Calculated properties

Crystal & Case & Functional & Remark & Result \\
\hline
otherwise H-saturated Si(001)(2×1) & reaction B2H6(g) → BH3* + BH3(g) (dissociative adsorption) at the two atoms of one dimer (bare Ge and bare Ge), 2.36 nm² supercell & ωB97M-V//r2SCAN+rVV10 with a CCSD(T) cluster correction & not checked against measurements & energy of adsorption before reaction, with negative values for bound states -0.36 eV; reaction energy with both reactants and products at infinite separation 0.33 eV \\
otherwise H-saturated Si(001)(2×1) & reaction Ge2H6(g) → Ge2H5* + H* (dissociative adsorption) at neighbouring atoms of two dimers in one row (bare Si and bare Si), 2.36 nm² supercell & rev-vdW-DF2//r2SCAN+rVV10 & not checked against measurements & energy of adsorption before reaction, with negative values for bound states -0.45 eV; reaction energy with the separated reactants as the zero of energy, to the product -2.72 eV \\
α-cristobalite SiO2(101) surface with a single-silanol density of 4.9 nm⁻² & reaction O-HfCl3* + iPrOH → O-HfCl2(OiPr)* + HCl (co-reactant's ligand exchange; following O-H* + HfCl4 → O-HfCl3* + HCl; the grafted Hf is bonded to one O and one OH of the surface), 1.63 nm² supercell & HSE06-D3(BJ)//r2SCAN+rVV10 & not checked against measurements & energy of adsorption before reaction, with negative values for bound states -1.18 eV; reaction energy with both reactants and products at infinite separation 0.05 eV; reaction energy ΔE, separated reactants → separated products, at the most favorable site found -0.08 eV; ΔE_rxn from the separated reactants to the adsorbed products, prior to desorption -0.27 eV; ΔE_des of the gaseous product 0.32 eV \\
aminated monoclinic HfO2(001), with 3.8 bridging NH2 and 3.8 bridging OH per nm² & etch step *Hf + *OH + HCl(g) → *Hf-Cl + H2O(g) (HCl turning OH into H2O), 1.06 nm² supercell & HSE06-D3(BJ)//r2SCAN+rVV10 & not checked against measurements; the surface is metastable, as it has a lower form & energy of adsorption before the reaction step (negative if bound) -0.32 eV; ΔE_rxn (separated reactants → separated products, most favourable site found) 0.53 eV \\